Formula  Space group  Case  Functional  Result
Ge2N2O  Imm2  -1% biaxial strain in the (100) plane  r²SCAN+rVV10  harmonic average of the effective mass of holes over crystal directions 1.388 m_e; E(ε) − E(0) 1.908 meV atom⁻¹; direction-averaged in-plane stress σip (positive for tension) -1.840 GPa
PtPdNi3  Imm2  -  EAM (force field)  lowest q = 0 optical phonon frequency ν_opt (minus sign if imaginary) 81.67 cm⁻¹